Calculated properties

r2SCAN+rVV10 gives a (011)-oriented Cu₂ZnSnTe₂Se₂ surface (space group P1) (remark: may be polar) a surface energy of 0.55 J/m².

DFT (r2SCAN) gives a (001)-oriented inverse spinel NiFe₂O₄ surface (space group Imma) (remark: may be polar) a surface energy of 1.52 J/m².

DFT (r2SCAN) gives a (101̄2)-oriented Nb₂SiC surface (space group P6₃/mmc) a surface energy of 2.40 J/m².

DFT (r2SCAN) predicts that a (201)-oriented As₂TeSe₂ surface (space group C2/m) has a surface energy of 0.08 J/m².

DFT (r2SCAN) gives a (102)-oriented NdBiO₂Cl₂ surface (space group P4mm) a surface energy of 0.73 J/m².

DFT (r2SCAN) gives a (010)-oriented Y₂GaTe surface (space group Cmcm) a surface energy of 0.27 J/m².

In experiments on Cu (Fm-3m), the mean surface energy is 1.725 J/m² (crystal-vapour). r2SCAN+rVV10 gives the (311) surface of Cu (space group Fm-3m) a surface energy of 2.15 J/m².

DFT (r2SCAN) gives a (100)-oriented cubic KTaO₃ surface a surface energy of 0.91 J/m².

r2SCAN+U predicts that the (310) surface of TiV2O4 (space group Fd-3m) has a surface energy of 1.67 J/m².

DFT (r2SCAN) predicts that a (011̄2)-oriented Ni₃AlO₆ surface (space group R3) has a surface energy of 1.26 J/m².

DFT (r2SCAN) predicts that a (010)-oriented Hf₄C₃O surface (space group Cmmm) has a surface energy of 1.81 J/m².

DFT (r2SCAN) predicts that a (101̄1)-oriented Y₃GaN₂ surface (space group P6₃/mmc) has a surface energy of 1.26 J/m².

r2SCAN+rVV10 gives a (211)-oriented ZnSnBi₂ surface (space group I4̄2d) a surface energy of 0.51 J/m².

DFT (r2SCAN) gives a (211)-oriented CsCl-type PdAl surface a surface energy of 1.54 J/m².

DFT (r2SCAN) gives a (010)-oriented Er₂PtAu surface (space group Pmc2₁) a surface energy of 1.28 J/m².

DFT (r2SCAN) gives a (011̄)-oriented NaNdBr₄ surface (space group P1̄) a surface energy of 0.15 J/m².

DFT (r2SCAN) gives a (123̄2)-oriented Ca₄PdO₆ surface (space group R3̄c) a surface energy of 1.30 J/m².

DFT (r2SCAN) predicts that a (112̄)-oriented Nb₃Rh₇ surface (space group C2/m) has a surface energy of 2.38 J/m².

DFT (r2SCAN) gives a (001)-oriented HoMgSn surface (space group I4/mmm) a surface energy of 0.84 J/m².

DFT (r2SCAN) predicts that the (001) surface of Nb4Ru (space group C2/m) has a surface energy of 2.60 J/m².

DFT (r2SCAN) gives a (213̄0)-oriented D019 Fe₃Sn surface (space group P6₃/mmc) a surface energy of 1.38 J/m².

DFT (r2SCAN) predicts that the (102) surface of CdIn2SnAs4 (space group I-42m) has a surface energy of 0.58 J/m².

DFT (r2SCAN) predicts that the (11-26) surface of La3O3Se (space group R-3) has a surface energy of 0.79 J/m².

DFT (r2SCAN) predicts that a (102)-oriented Zn₂SnGeP₄ surface (space group I4̄) has a surface energy of 0.89 J/m².